Calculated properties

amorphous oxide with a metal composition of In:Ga:Zn = 1:3:6, O atom (bonded to 1 Ga and 2 Zn; 3.12 Å from the defect) at an O vacancy with one H 4.2 Å away (charge -1; as H on metal; the missing O was bonded to 1 Ga and 3 Zn; the metals nearest to the vacant site are Zn at 1.4 Å, Zn at 1.4 Å, Zn at 1.6 Å, Zn at 3.4 Å and Zn at 3.4 Å) | r2SCAN meta-GGA (remark: such values missed their lab check; a learned potential made the glass; metals trap two of the electrons, and in HSE06 such forms are almost never as stable as charge +1) | C_Q(¹⁷O) 4.84 MHz | asymmetry ηQ of the quadrupole coupling tensor 0.47
amorphous In-Ga-Zn oxide (In:Ga:Zn = 3:1:2), O atom (bonded to 4 In; 2.75 Å from the defect) at an O vacancy with one H 3.3 Å away (charge -1; as H on metal; the missing O was bonded to 3 In and 1 Zn; the metals nearest to the vacant site are In at 1.7 Å, In at 2.1 Å, In at 2.5 Å, In at 2.7 Å and Zn at 3.7 Å) | HSE06 on r²SCAN geometries (remark: such values missed their lab check; a learned potential made the glass; it may ionize in a larger cell; metals trap two of the electrons, and in HSE06 such forms are almost never as stable as charge +1) | C_Q(¹⁷O) 2.78 MHz
amorphous In-Ga-O with In:Ga = 1:5, O atom (bonded to 3 Ga; 2.67 Å from the defect) at an O vacancy holding one H (charge +1; as H on metal; the missing O was bonded to 3 Ga; nearest metals Ga at 1.8 Å, Ga at 2.0 Å, Ga at 2.1 Å, Ga at 3.1 Å and Ga at 3.6 Å) | LAK on r²SCAN geometries (remark: such values missed their lab check; a learned potential made the glass) | C_Q(¹⁷O) 5.01 MHz
amorphous oxide with a metal composition of In:Ga:Zn = 2:3:1, O atom (bonded to 1 In, 2 Ga and 1 Zn; to 1 In and 2 Ga without the defect; 2.64 Å from the defect) at interstitial H (charge -1; as H on metal; nearest metals Ga at 1.7 Å, Zn at 1.7 Å, Ga at 2.5 Å, In at 3.5 Å and In at 3.6 Å) | HSE06 on r²SCAN geometries (remark: such values missed their lab check; a learned potential made the glass; usually not the lowest form at this charge; includes a lasting rearrangement of the glass; the sign means little, as η is near 1) | C_Q(¹⁷O) -1.79 MHz
a-InGaZnO4 (cooling rate 270 K/ps), O atom (bonded to 2 In and 1 Ga; 3.28 Å from the defect) at an O vacancy with one H 4.0 Å away (charge -1; as H on metal; the missing O was bonded to 2 In and 1 Ga; the metals nearest to the vacant site are Zn at 1.7 Å, In at 2.0 Å, In at 2.5 Å, Zn at 3.0 Å and Ga at 3.5 Å) | HSE06 on r²SCAN geometries (remark: such values missed their lab check; a learned potential made the glass; it may ionize in a larger cell; metals trap two of the electrons, and in HSE06 such forms are almost never as stable as charge +1) | C_Q(¹⁷O) 5.94 MHz
amorphous Ga-Zn-O with Ga:Zn = 1:2, O atom (bonded to 1 Ga and 3 Zn; to 1 Ga and 2 Zn without the defect; 2.71 Å from the defect) at an O vacancy (charge 0; the missing O was bonded to 4 Zn; nearest metals Zn at 1.5 Å, Zn at 1.6 Å, Zn at 1.9 Å, Zn at 2.2 Å and Zn at 3.1 Å) | LAK on r²SCAN geometries (remark: such values missed their lab check; a learned potential made the glass) | C_Q(¹⁷O) -3.22 MHz
amorphous oxide with a metal composition of In:Ga:Zn = 1:4:1, O atom (bonded to 1 In, 2 Ga and 1 Zn at 1.98 to 2.22 Å), quenched structure 4, no defects | r2SCAN meta-GGA (remark: such values missed their lab check; a learned potential made the glass) | C_Q(¹⁷O) 3.29 MHz | asymmetry ηQ of the quadrupole coupling tensor 0.67
amorphous Ga-Zn oxide (Ga:Zn = 2:1), O atom (neighbours Ga at 1.89 Å (which has 4 O), Zn at 1.91 Å (3 O), Ga at 2.03 Å (3 O); 2.69 Å from the defect) at an O vacancy (charge 0; the missing O was bonded to 2 Ga and 1 Zn; nearest metals Ga at 1.5 Å, Ga at 1.7 Å, Zn at 2.6 Å, Zn at 3.2 Å and Ga at 3.6 Å) | r2SCAN meta-GGA (remark: such values missed their lab check; a learned potential made the glass) | C_Q(¹⁷O) 6.84 MHz | asymmetry ηQ of the quadrupole coupling tensor 0.80
amorphous Ga-Zn-O with Ga:Zn = 1:1, O atom (bonded to 1 Ga and 3 Zn; 3.95 Å from the defect) at interstitial H (charge +1; as a hydroxyl; nearest metals Zn at 2.2 Å, Zn at 2.5 Å, Ga at 2.7 Å, Zn at 2.7 Å and Ga at 2.8 Å) | LAK on r²SCAN geometries (remark: such values missed their lab check; a learned potential made the glass; includes a lasting rearrangement of the glass) | C_Q(¹⁷O) -3.79 MHz
amorphous In-Ga-O with In:Ga = 2:1, O atom (bonded to 2 In and 1 Ga at 1.84 to 2.13 Å), quenched structure 7, no defects | HSE06 on r²SCAN geometries (remark: such values missed their lab check; a learned potential made the glass) | C_Q(¹⁷O) 4.43 MHz
amorphous In-Ga-Zn oxide (In:Ga:Zn = 2:1:2), O atom (bonded to 1 In and 3 Zn; 3.78 Å from the defect) at an O vacancy (charge +2; the missing O was bonded to 2 In, 1 Ga and 1 Zn; nearest metals Ga at 1.6 Å, Zn at 1.9 Å, In at 2.5 Å, In at 2.7 Å and In at 3.3 Å) | HSE06 on r²SCAN geometries (remark: such values missed their lab check; a learned potential made the glass; includes a lasting rearrangement of the glass) | C_Q(¹⁷O) 1.93 MHz
amorphous In-Zn-O with In:Zn = 1:1, O atom (bonded to 1 In and 3 Zn; 3.69 Å from the defect) at interstitial H (charge -1; as a hydroxyl; nearest metals In at 2.6 Å, Zn at 2.6 Å, In at 2.6 Å, In at 2.9 Å and Zn at 2.9 Å) | r2SCAN meta-GGA (remark: such values missed their lab check; a learned potential made the glass; metals trap two of the electrons, and in HSE06 such forms are almost never as stable as charge +1; includes a lasting rearrangement of the glass) | C_Q(¹⁷O) 3.88 MHz | asymmetry ηQ of the quadrupole coupling tensor 0.78
amorphous In-Ga-Zn oxide (In:Ga:Zn = 3:2:1), O atom (bonded to 1 In and 2 Ga; 2.62 Å from the defect) at interstitial H (charge -1; as H on metal; nearest metals In at 1.8 Å, Ga at 2.0 Å, Zn at 2.0 Å, Ga at 2.8 Å and Ga at 3.1 Å) | LAK on r²SCAN geometries (remark: such values missed their lab check; a learned potential made the glass; usually not the lowest form at this charge; the sign means little, as η is near 1) | C_Q(¹⁷O) -4.14 MHz
amorphous oxide with a metal composition of In:Ga:Zn = 2:1:3, O atom (bonded to 1 In, 1 Ga and 2 Zn; 3.05 Å from the defect) at interstitial H (charge -1; as a hydroxyl; nearest metals Zn at 2.3 Å, In at 2.5 Å, Zn at 2.6 Å, In at 2.8 Å and In at 2.8 Å) | LAK on r²SCAN geometries (remark: such values missed their lab check; a learned potential made the glass; it may ionize in a larger cell; metals trap two of the electrons, and in HSE06 such forms are almost never as stable as charge +1) | C_Q(¹⁷O) -2.46 MHz
amorphous In-Zn-O with In:Zn = 2:1, O atom (bonded to 4 In; 2.59 Å from the defect) at interstitial H (charge -1; as H on metal; nearest metals In at 1.8 Å, In at 1.8 Å, In at 3.2 Å, In at 3.5 Å and In at 3.6 Å) | HSE06 on r²SCAN geometries (remark: such values missed their lab check; a learned potential made the glass; usually not the lowest form at this charge; includes a lasting rearrangement of the glass) | C_Q(¹⁷O) -1.43 MHz
amorphous Ga-Zn-O with Ga:Zn = 5:1, O atom (bonded to 2 Ga and 1 Zn; 3.84 Å from the defect) at an O vacancy holding two H (charge +2; as one H on metal and a hydroxyl; the missing O was bonded to 3 Ga; nearest metals Ga at 1.8 Å, Ga at 2.0 Å, Ga at 2.2 Å, Ga at 3.1 Å and Zn at 3.6 Å) | LAK on r²SCAN geometries (remark: such values missed their lab check; a learned potential made the glass) | C_Q(¹⁷O) 4.93 MHz
amorphous oxide with a metal composition of In:Ga:Zn = 1:2:1, O atom (bonded to 1 In and 2 Ga; 2.84 Å from the defect) at an O vacancy (charge 0; the missing O was bonded to 2 Ga and 1 Zn; nearest metals Ga at 1.6 Å, Ga at 1.9 Å, Zn at 2.6 Å, Ga at 3.0 Å and Ga at 3.1 Å) | LAK on r²SCAN geometries (remark: such values missed their lab check; a learned potential made the glass) | C_Q(¹⁷O) 5.45 MHz
amorphous oxide with a metal composition of In:Ga:Zn = 2:1:1, O atom (bonded to 2 In, 1 Ga and 1 Zn; 3.29 Å from the defect) at an O vacancy (charge 0; the missing O was bonded to 2 In, 1 Ga and 1 Zn; nearest metals Ga at 2.2 Å, Zn at 2.2 Å, In at 2.3 Å, In at 2.6 Å and In at 3.0 Å) | r2SCAN meta-GGA (remark: such values missed their lab check; a learned potential made the glass; includes a lasting rearrangement of the glass) | C_Q(¹⁷O) -2.19 MHz | asymmetry ηQ of the quadrupole coupling tensor 0.59
amorphous oxide with a metal composition of In:Ga:Zn = 5:1:3, O atom (bonded to 2 In and 2 Zn at 1.92 to 2.20 Å), quenched structure 5, no defects | HSE06 on r²SCAN geometries (remark: such values missed their lab check; a learned potential made the glass) | C_Q(¹⁷O) 2.29 MHz
amorphous In-Zn oxide (In:Zn = 1:3), O atom (bonded to 1 In and 2 Zn; to 1 In and 3 Zn without the defect; 3.80 Å from the defect) at interstitial H (charge +1; as a hydroxyl; nearest metals Zn at 2.3 Å, Zn at 2.4 Å, Zn at 2.5 Å, Zn at 2.8 Å and In at 3.3 Å) | LAK on r²SCAN geometries (remark: such values missed their lab check; a learned potential made the glass; includes a lasting rearrangement of the glass; the sign means little, as η is near 1) | C_Q(¹⁷O) -3.38 MHz
amorphous oxide with a metal composition of In:Ga:Zn = 1:1:4, O atom (bonded to 1 In, 1 Ga and 2 Zn; 3.22 Å from the defect) at an O vacancy (charge 0; the missing O was bonded to 2 Ga and 2 Zn; nearest metals Ga at 1.5 Å, Ga at 1.6 Å, Zn at 2.5 Å, Zn at 2.8 Å and Zn at 3.3 Å) | r2SCAN meta-GGA (remark: such values missed their lab check; a learned potential made the glass; includes a lasting rearrangement of the glass) | C_Q(¹⁷O) -2.88 MHz | asymmetry ηQ of the quadrupole coupling tensor 0.55
amorphous oxide with a metal composition of In:Ga:Zn = 10:1:1, O atom (bonded to 3 In; 3.05 Å from the defect) at an O vacancy holding one H (charge -1; as H on metal; the missing O was bonded to 3 In and 1 Ga; nearest metals In at 1.8 Å, Ga at 1.9 Å, In at 2.4 Å, In at 2.8 Å and In at 3.4 Å) | HSE06 on r²SCAN geometries (remark: such values missed their lab check; a learned potential made the glass; it may ionize in a larger cell; metals trap two of the electrons, and in HSE06 such forms are almost never as stable as charge +1) | C_Q(¹⁷O) 4.63 MHz
amorphous In-Ga-Zn oxide (In:Ga:Zn = 3:1:1), O atom (bonded to 4 In; 3.09 Å from the defect) at an O vacancy holding two H (charge 0; as two H on metals; the missing O was bonded to 2 In and 1 Ga; nearest metals In at 1.8 Å, Ga at 2.0 Å, In at 2.9 Å, Zn at 3.1 Å and In at 3.3 Å) | r2SCAN meta-GGA (remark: such values missed their lab check; a learned potential made the glass; includes a lasting rearrangement of the glass; the sign means little, as η is near 1) | C_Q(¹⁷O) 1.54 MHz | asymmetry ηQ of the quadrupole coupling tensor 0.90
amorphous oxide with a metal composition of In:Ga:Zn = 4:1:1, O atom (bonded to 3 In; 1.89 Å from the defect) at interstitial H (charge +1; as a hydroxyl; nearest metals In at 2.5 Å, Zn at 2.5 Å, In at 2.6 Å, In at 2.8 Å and In at 3.0 Å) | HSE06 on r²SCAN geometries (remark: such values missed their lab check; a learned potential made the glass) | C_Q(¹⁷O) 3.44 MHz
amorphous oxide with a metal composition of In:Ga:Zn = 1:3:2, O atom (bonded to 1 In and 2 Ga; 3.78 Å from the defect) at interstitial H (charge +1; as a hydroxyl; nearest metals Zn at 2.5 Å, Zn at 2.5 Å, In at 2.6 Å, In at 2.7 Å and In at 2.8 Å) | r2SCAN meta-GGA (remark: such values missed their lab check; a learned potential made the glass; the sign means little, as η is near 1) | C_Q(¹⁷O) 3.11 MHz | asymmetry ηQ of the quadrupole coupling tensor 0.92
amorphous In-Ga-O with In:Ga = 1:2, O atom (bonded to 1 In and 2 Ga; to 2 In and 1 Ga without the defect; 3.18 Å from the defect) at an O vacancy with one H 4.3 Å away (charge +1; as H on metal; the missing O was bonded to 1 In and 2 Ga; the metals nearest to the vacant site are Ga at 1.9 Å, In at 2.0 Å, Ga at 2.3 Å, In at 2.9 Å and Ga at 3.5 Å) | r2SCAN meta-GGA (remark: such values missed their lab check; a learned potential made the glass) | C_Q(¹⁷O) -4.68 MHz | asymmetry ηQ of the quadrupole coupling tensor 0.80
amorphous In-Zn-O with In:Zn = 5:1, O atom (neighbours In at 2.07 Å (which has 5 O), In at 2.07 Å (6 O), In at 2.26 Å (6 O), In at 2.48 Å (6 O); 2.74 Å from the defect) at an O vacancy (charge +2; the missing O was bonded to 1 In and 2 Zn; nearest metals In at 2.2 Å, Zn at 2.3 Å, Zn at 2.5 Å, In at 3.2 Å and In at 3.7 Å) | LAK on r²SCAN geometries (remark: such values missed their lab check; a learned potential made the glass) | C_Q(¹⁷O) 3.22 MHz | asymmetry ηQ of the quadrupole coupling tensor 0.60
amorphous In-Ga oxide (In:Ga = 1:1), O atom (bonded to 2 In and 1 Ga; 2.72 Å from the defect) at an O vacancy (charge 0; the missing O was bonded to 3 Ga; nearest metals Ga at 1.5 Å, Ga at 1.6 Å, Ga at 2.4 Å, In at 3.4 Å and Ga at 3.4 Å) | HSE06 on r²SCAN geometries (remark: such values missed their lab check; a learned potential made the glass) | C_Q(¹⁷O) 6.26 MHz
amorphous In-Zn-O with In:Zn = 1:5, O atom (bonded to 1 In and 2 Zn; 2.54 Å from the defect) at interstitial H (charge -1; as H on metal; nearest metals In at 1.8 Å, Zn at 1.8 Å, Zn at 2.8 Å, Zn at 2.9 Å and Zn at 3.0 Å) | LAK on r²SCAN geometries (remark: such values missed their lab check; a learned potential made the glass; usually not the lowest form at this charge) | C_Q(¹⁷O) 2.76 MHz